Computed values

Task: estimate the PBE+U result for monoclinic La4 O19 V6 in C2.
Answer: magnetic moment 0.00 μB/atom

Task: estimate the r2SCAN+D3(BJ) result for trigonal Mo2 Nb2 S5 Se3 in P3m1 (+0.8% biaxial strain in the (0001) plane).
Answer: strain normal to the (0001) plane -0.249 %

Task: estimate the PBEsol result for orthorhombic Fe1 Pd2 Pt1 in Pmmm (+1.6% uniaxial strain along [010]).
Answer: lattice constant a 2.691 Å, lattice constant b 3.888 Å, lattice constant c 5.408 Å, density 13.61 g/cm³, mean distance to the nearest neighbour 2.658 Å and shortest distance from Pt to its first shell of neighbours 2.691 Å

Task: estimate the PBEsol result for corundum-type indium oxide (-2% biaxial strain in the (0001) plane).
Answer: strain normal to the (0001) plane 2.257 %

Q: What does rev-vdW-DF2 give for NiSe in P63mc?
A: The density is 6.159 g/cm³, the mean distance to the nearest neighbour is 2.301 Å, the lattice constant a is 3.610 Å, the lattice constant c is 6.576 Å and the shortest distance from Ni to another atom is 2.301 Å.
When NiSe (γ, millerite type, R3m) is measured, the density is 7.114 g/cm³ (powder, X-ray).

Q: What does r2SCAN+rVV10 give for Na2FeO3 in Cmc21 (remark: doubtful: it includes the strain energy of another functional's geometry)?
A: The formation energy is -1.66 eV/atom.

Q: What does PBE give for orthorhombic F4 Mg1 Zn1 in Cmmm?
A: The formation energy is -2.92 eV/atom.

Task: estimate the PBE+D3(BJ) result for zincblende cadmium telluride.
Answer: bulk modulus 40 GPa
As measured, it has a bulk modulus of 42 GPa (zincblende).